| Compound | Case | Functional | Remark | Length of the shortest aluminum–oxygen bond [Å] | max. Al-O bond distance [Å] | Surface–adsorbate Al–F bond length [Å] |
|---|---|---|---|---|---|---|
| a-Al2O3 (7.2 OH/nm²) | surface Al atom (bonded to 4 O, and to F of the adsorbate; 1.5 Å below the adsorbate-free surface's top heavy atom) beside reacted ClF3 (split into ClFO (with O from the slab, with no bond to the surface) and 2 × F (on Al)), adsorbed at a surface density of 0.90 × 10¹⁴ per cm² | r2SCAN+rVV10 | one small patch, and a learned potential made the glass; the surface is metastable, as it has a lower form; other products may be lower | 1.77 | 2.21 | 1.68 |